Computed values

Hf substituting for Ti in Ag4TiSe4 (I-42m) (1 in 4) was studied in evGW0@PBEsol, where its calculated largest energy gap near the Fermi level equals 1.524 eV and its calculated energy gap between occupied and unoccupied states equals 1.524 eV. Within HSE06, a neutral Ca vacancy (14-fold site) in Ca2PdAu3In2 intermetallic (P3m1) (relative to the pure elements, supercell of 32 atoms) (remark: doubtful: it includes the strain energy of another functional's geometry) is found to have an E_f of 2.96 eV. Ag substituting for Pb (7-fold site) in lead zirconium titanium oxide (Pb3Zr2TiO9) (Cm) (substitution level 1/9) was studied in HSE06 (remark: doubtful: it includes the strain energy of another functional's geometry), where its substitution energy equals 3.50 eV. Within r2SCAN, Al substituting for Zn in La2Rh4ZnGa3 intermetallic (P-4m2) (substitution level 1/4) is found to have a density of electronic states g(E) within roughly 0.4 eV on either side of the Fermi level of 0.477 states/eV per atom. The (110) surface of BaPdO3 (C2/m) (9.7 Å film) was studied in HSE06, where its calculated band gap Eg equals 3.22 eV. Within HSE06, the (11-20) surface of Pb2CdSnSe4 (R3m) (8.4 Å film) is found to have a surface energy σ of 0.16 J/m^2. Within HSE06, Ta2W3 intermetallic (R-3m) is found to have a density of electronic states g(E) within roughly 0.4 eV on either side of the Fermi level of 0.418 states/eV per atom. MnLi2TeO6(100) (C2) (t_film = 9.5 Å) was studied in PBEsol, where its surface energy σ equals 1.18 J/m^2. Within vdW-DF, a (110) slab of rubidium scandium oxide (RbScO2) (I-42d) (t_film = 10.5 Å) is found to have a conduction band minimum below the vacuum level of 1.33 eV. Within r2SCAN+D3(BJ)-ATM, a (100) slab of Ti2TaNb8 intermetallic (C2/m) (t_film = 11.6 Å) is found to have a work function φ of 3.48 eV. A film, in (101) orientation, of NbIr intermetallic (with a thickness of about 9 Å) was studied in HISS, where its work function φ equals 4.70 eV. Within PBEsol, a (10-10) slab of La3RhAg2In3 intermetallic (P-62m) (t_film = 13.0 Å) is found to have a surface energy σ of 0.96 J/m^2. The (010) surface of In2AlSb3 (Cm) (11.5 Å film) was studied in HSE12s+SOC, where its density of electronic states g(E) within roughly 0.2 eV on either side of the Fermi level equals 0.370 states/eV per atom. A (010) slab of SrPt2In2 intermetallic (C2/m) (t_film = 8.8 Å) was studied in PBEsol, where its density of electronic states g(E) within roughly 0.2 eV on either side of the Fermi level equals 0.533 states/eV per atom. Zr2Co2Sn intermetallic (P4/mbm) was studied in HSE06, where its density of electronic states g(E) within roughly 0.2 eV on either side of the Fermi level equals 0.299 states/eV per atom. Within r2SCAN, a neutral C vacancy (site 1 of 4) in MoSi3C4 (P1) (calculated in a cell of 32 atoms) (remark: doubtful: the cells may differ in a second way, such as a distortion that only some of them made, so their differences needn't come from the stated change) is found to have a density of electronic states g(E) within roughly 0.4 eV on either side of the Fermi level of 0.176 states/eV per atom. Within r2SCAN, scandium gallium fluoride (ScGa2F9) (P-3m1) (remark: doubtful: two programs disagree under PBEsol) is found to have a mean distance to the closest neighbouring atom of 1.898 Å and an average bond length from Ga to its 6 closest atoms of 1.891 Å. A freestanding sheet of zirconium vanadium telluride (ZrV2Te6) (C2/m) (1L) was studied in optB88-vdW (remark: doubtful: the cells may differ in a second way, such as a distortion that only some of them made, so their differences needn't come from the stated change), where its density of electronic states g(E) within roughly 0.2 eV on either side of the Fermi level equals 0.546 states/eV per atom, its electron spin polarization in an energy window around EF equals 65.08 % and its largest atomic spin magnetic moment equals 1.513 μ_B. Mn substituting for V in V2WFe (Fm-3m) (1 in 16) was studied in r2SCAN (remark: doubtful: the cells may be in different spin or electronic states, so their differences needn't come from the stated change), where its M_tot per cell equals 7.392 μ_B. Within r2SCAN+rVV10+SOC, neutral B in an interstitial position in Hf2V3Co intermetallic (R-3m) (calculated in a cell of 24 atoms) is found to have a density of electronic states g(E) within roughly 0.4 eV on either side of the Fermi level of 0.886 states/eV per atom. The (100) surface of RbCa2Cl5 (Immm) (10.5 Å film) was studied in HSE12, where its conduction band minimum below the vacuum level equals 1.63 eV. K5PdO2Br (P4/mmm) was studied in DD-r2SCANH, where its calculated largest energy gap near the Fermi level equals 2.755 eV and its calculated energy gap between occupied and unoccupied states equals 2.755 eV. Within PBEsol, the (111) surface of HoTl3 (Pm-3m) (10.8 Å film) is found to have a total magnetic moment per atom of 0.87 μ_B/atom. Within PBEsol+DMFT, manganese indium hafnium oxide (MnIn2HfO6) (R3) is found to have a largest long-lived d-shell local moment in the paramagnetic state of 4.853 μ_B and a max. instantaneous d moment of 4.868 μ_B. Nb6VAl intermetallic (Pm-3) was studied in HSE06, where its density of electronic states g(E) within roughly 0.4 eV on either side of the Fermi level equals 0.836 states/eV per atom. A (11-20) slab of praseodymium thallium telluride (PrTlTe2) (R-3m) (t_film = 4.5 Å) was studied in PBEsol, where its mean distance to the closest neighbouring atom equals 3.058 Å, its separation of the film's two opposite outermost atomic planes equals 2.261 Å and its shortest nearest-neighbor distance equals 3.001 Å. A neutral Pd-on-La antisite in La3IrPd2Sn3 (P-62m) (27-atom cell, from the pure elements) was studied in r2SCAN+SOC (remark: doubtful: it includes the strain energy of another functional's geometry), where its E_f equals 2.95 eV. Within PBEsol, a (10-11) slab of potassium ruthenium oxide (KRuO3) (R-3m) (t_film = 8.9 Å) is found to have a density of electronic states g(E) within roughly 0.2 eV on either side of the Fermi level of 0.568 states/eV per atom. A (100) slab of ZrPd2Al5 intermetallic (I4/mmm) (t_film = 8.2 Å) was studied in r2SCAN+D3(BJ)-ATM, where its surface energy σ equals 1.93 J/m^2. Within r2SCAN+rVV10, a (100) slab of Co3Ga intermetallic (I4/mmm) (t_film = 5.4 Å) is found to have a work function φ of 4.41 eV. Within HSE06, a neutral Sb vacancy in zirconium bismuth antimonide (Zr6BiSb) (Pm-3) (calculated in a cell of 32 atoms) is found to have a density of electronic states g(E) within roughly 0.4 eV on either side of the Fermi level of 1.026 states/eV per atom. Sc2AsSe (P6_3/mmc) was studied in r2SCAN, where its a-axis length equals 3.839 Å and its lattice constant c equals 12.92 Å.